Calculated properties

Calculations on Rh thermal ALD on the Rh(211) surface with Rh(acac)3 as the precursor and O$_2$ as the co-reactant (doses: 10 Pa for 2 s then 100 Pa for 10 s, with 5 s purges, acac: acetylacetonate) with a mean-field microkinetic model on RPBE//rev-vdW-DF2 (worse than guessing on published processes) (remark: this model missed its lab check; every site acts as a step edge in the model; the model has no sink for the precursor's carbon, so any that stays limits growth; crowding rests on a rough rule; saturation is unsure, as dense layers rebuild the surface; no growth of Rh, with solid RhO2 favoured; that may be false, as this functional puts deposition too far uphill) yield a net number of Rh atoms deposited per unit area per cycle at 200 °C of 0.00 atoms/nm² and a net number of Rh atoms deposited per unit area per cycle at 300 °C of 0.00 atoms/nm².